First-principles data

compound & symmetry & case & method & remark & result \\
\hline
Pd-Sn compound Pd$_{5}$Sn & C2/m & (100) surface, 12.4 Å film & r2SCAN+SOC & doubtful: it includes the strain energy of another functional's geometry & γ$_{surf}$ 1.60 J/m^2 \\
zirconium nickel silicide ZrNi$_{2}$Si & P6$_{3}$/mmc & (10-10) surface, 3.4 Å film & BEEF-vdW & - & D(E) averaged from about 0.2 eV below to about 0.2 eV above E$_{F}$ 0.787 states/eV per atom \\
titanium monosulphide (TiS) & P6$_{3}$/mmc & Fe on the Ti site (Fe$_{Ti}$), 1 in 18 & PET-OMat-S (machine-learned potential) & - & energy of substitution 2.43 eV \\
monoclinic Au1 Cl2 K1 & No. 12 & - & DFT (PBEsol) & without LO-TO splitting & top zone-centre optical mode 348 cm^-1 \\
L12 Ni$_{3}$Ge & Pm-3m & Mo on the Ge site (Mo$_{Ge}$), 11.1% Mo & HSE06 hybrid DFT & - & D(E) averaged from about 0.4 eV below to about 0.4 eV above E$_{F}$ 0.292 states/eV per atom \\
ordered LaAs$_{0.5}$Sb$_{0.5}$ & P4/mmm & (110) surface, 12.6 Å film & DFT (PBEsol) & - & D(E) averaged from about 0.2 eV below to about 0.2 eV above E$_{F}$ 0.076 states/eV per atom \\
BaLaBi & I4/mmm & neutral La interstitial, 30-atom cell & OFR2 & - & D(E) averaged from about 0.4 eV below to about 0.4 eV above E$_{F}$ 1.078 states/eV per atom \\
copper titanium zirconium sulfide CuTiZrS$_{4}$ & Imma & neutral Cu vacancy (V$_{Cu}$), 28-atom cell & HSE06 hybrid DFT & - & D(E) averaged from about 0.4 eV below to about 0.4 eV above E$_{F}$ 0.347 states/eV per atom \\